Calculated properties

Formula; Space group; Case; Method; Remark; Result
Bi2Sb2S3Te3; Cm; (010) surface, 4.1 Å film; hybrid DFT (HSE06); -; calculated E_g 2.14 eV
SiGeS₂Se₂; -; point defect Sb(Ge) in a sheet, doped with 25% antimony; DFT-PBEsol; doubtful: the k-mesh, or the interpolation on it, may be too coarse; vacuum work function 5.31 eV